Calculated properties

Sn2MgSrSe4 (space group Cmmm), +3% biaxial strain in the (100) plane by PBEsol => strain-induced change in total energy 13.93 meV atom⁻¹, direction-averaged in-plane stress σ_ip (positive for tension) 2.768 GPa
AlMoV2 (space group P42/mmc), -1.5% uniaxial strain along [110], other dimensions held by MACE-MPA-0 (machine-learned potential) => strain-induced change in total energy 2.562 meV atom⁻¹, uniaxial stress (tension positive) -3.846 GPa
gamma-TaNO, +1.5% shear strain between [100] and [010] by PBEsol => strain-induced change in total energy 0.546 meV atom⁻¹, stress in shear 0.868 GPa
ZrTi2Se5Te (space group P3m1), +3% biaxial strain in the (0001) plane, other dimensions held by optPBE-vdW => strain-induced change in total energy 14.14 meV atom⁻¹, direction-averaged in-plane stress σ_ip (positive for tension) 3.055 GPa
Ba2TiSnO6 (space group P4/mmm), +0.75% uniaxial strain along [001] by r2SCAN => strain-induced change in total energy 0.491 meV atom⁻¹, uniaxial stress (tension positive) 1.829 GPa
Ge5Si4C (space group Imm2), -3% biaxial strain in the (001) plane by MACE-MPA-0 (machine-learned potential) => strain-induced change in total energy 10.58 meV atom⁻¹, direction-averaged in-plane stress σ_ip (positive for tension) -2.853 GPa
AgOsTaO6 (space group P312), +2% biaxial strain in the (0001) plane by r2SCAN (remark: doubtful) => strain-induced change in total energy 8.679 meV atom⁻¹
double perovskite YbNaCs2Cl6, -1.2% biaxial strain in the (001) plane by PET-OMat-S (machine-learned potential) => strain-induced change in total energy 1.155 meV atom⁻¹, direction-averaged in-plane stress σ_ip (positive for tension) -0.508 GPa
CrTa3Zr2 (space group R-3m), +2.4% uniaxial strain along [1-100], other dimensions held by PET-OMAD-S (machine-learned potential) => strain-induced change in total energy 5.866 meV atom⁻¹, uniaxial stress (tension positive) 4.238 GPa
monoclinic Cu2SiS3, +3% biaxial strain in the (001) plane by PBEsol => strain-induced change in total energy 16.70 meV atom⁻¹, direction-averaged in-plane stress σ_ip (positive for tension) 5.045 GPa
NiVSi (space group Pnma), +1.2% uniaxial strain along [001] by MACE-MPA-0 (machine-learned potential) => strain-induced change in total energy 1.035 meV atom⁻¹, uniaxial stress (tension positive) 2.288 GPa
Bi2RuKO6 (space group R3), -2.4% biaxial strain in the (0001) plane by PET-OMat-S (machine-learned potential) => strain-induced change in total energy 9.570 meV atom⁻¹, direction-averaged in-plane stress σ_ip (positive for tension) -4.074 GPa
α-SnO (space group P4/nmm), +1.2% shear strain between [001] and [110] by r²SCAN+D3(BJ) => strain-induced change in total energy 0.240 meV atom⁻¹, stress in shear 0.372 GPa
Cu8V (space group I4/mmm), +3% uniaxial strain along [001] by SevenNet-0 (machine-learned potential) (remark: not the ground state) => strain-induced change in total energy 2.277 meV atom⁻¹, uniaxial stress (tension positive) 2.084 GPa
Mn2Pd3Fe3 (space group Pmmm), -1.6% biaxial strain in the (001) plane by PET-OMat-S (machine-learned potential) (remark: not the ground state) => strain-induced change in total energy 5.479 meV atom⁻¹, direction-averaged in-plane stress σ_ip (positive for tension) -4.076 GPa
BaRuO3 (space group P63mc), +3% biaxial strain in the (10-10) plane by PET-MAD-S 1.6 (machine-learned potential) => strain-induced change in total energy 17.68 meV atom⁻¹, direction-averaged in-plane stress σ_ip (positive for tension) 6.560 GPa
Pb2RuCaO6 (space group R-3), +1.5% uniaxial strain along [1-100] by PET-OMat-S (machine-learned potential) => strain-induced change in total energy 0.860 meV atom⁻¹, uniaxial stress (tension positive) 1.280 GPa
magnesium boron nitride (Mg3BN3) (space group P4/mmm), +1.5% uniaxial strain along [001] by vdW-DF2 => strain-induced change in total energy 1.802 meV atom⁻¹, uniaxial stress (tension positive) 3.382 GPa
WAl5 (space group R32), +2% biaxial strain in the (10-10) plane, other dimensions held by PET-OMAD-S (machine-learned potential) => strain-induced change in total energy 13.77 meV atom⁻¹, direction-averaged in-plane stress σ_ip (positive for tension) 6.441 GPa
PtNiMg4S8 (space group C2/m), -1.6% uniaxial strain along [100] by PBEsol => strain-induced change in total energy 1.084 meV atom⁻¹, uniaxial stress (tension positive) -1.090 GPa
CuAu (space group Pm-3m), +2.4% biaxial strain in the (001) plane by AM05 (remark: doubtful: the k-mesh, or the interpolation on it, may be too coarse) => strain-induced change in total energy 0.845 meV atom⁻¹
ZnAg2SiSe2Te2 (space group C2), +2% uniaxial strain along [100] by PBEsol => strain-induced change in total energy 1.269 meV atom⁻¹, uniaxial stress (tension positive) 0.831 GPa
ScYLa2O6 (space group P-6m2), -2% uniaxial strain along [0001] by r2SCAN => strain-induced change in total energy 8.230 meV atom⁻¹, uniaxial stress (tension positive) -6.553 GPa
Ni4Co3 (space group I4/mmm), +1.6% uniaxial strain along [001] by PET-OMat-S (machine-learned potential) => strain-induced change in total energy 1.456 meV atom⁻¹, uniaxial stress (tension positive) 2.700 GPa
Sb4Te3 (space group R-3m), -3% uniaxial strain along [11-20] by LDA+SOC (remark: doubtful: it relaxed to a cell whose proportions differ from the given one's by over 8%) => strain-induced change in total energy 4.147 meV atom⁻¹, uniaxial stress (tension positive) -1.457 GPa
ilmenite-type ZnSnO3 (space group R-3), +0.5% uniaxial strain along [0001] by rigid-ion Morse (force field) => strain-induced change in total energy 0.176 meV atom⁻¹, uniaxial stress (tension positive) 1.003 GPa
Zr4Pd4In2BiSb (space group I-4), +1% biaxial strain in the (001) plane by PBEsol => strain-induced change in total energy 2.458 meV atom⁻¹, direction-averaged in-plane stress σ_ip (positive for tension) 1.858 GPa
GaIn7P5Sb3 (space group R3m), +0.75% biaxial strain in the (0001) plane by r2SCAN => strain-induced change in total energy 1.207 meV atom⁻¹, direction-averaged in-plane stress σ_ip (positive for tension) 0.895 GPa
Fe2CrCSn (space group P4/mmm), +2% biaxial strain in the (001) plane, other dimensions held by rVV10 => strain-induced change in total energy 12.19 meV atom⁻¹, direction-averaged in-plane stress σ_ip (positive for tension) 7.920 GPa
SnInAu6 (space group Cmmm), +1.5% shear strain between [100] and [010] by PET-OMat-S (machine-learned potential) => strain-induced change in total energy 0.199 meV atom⁻¹, stress in shear 0.221 GPa
NiAs-type barium oxide (space group P63/mmc), -2.4% biaxial strain in the (11-20) plane by rigid-ion Morse (force field) => strain-induced change in total energy 7.210 meV atom⁻¹, direction-averaged in-plane stress σ_ip (positive for tension) -2.267 GPa
LaGa6Al (space group P4/mmm), +3% uniaxial strain along [110] by PBEsol (remark: doubtful) => strain-induced change in total energy -0.395 meV atom⁻¹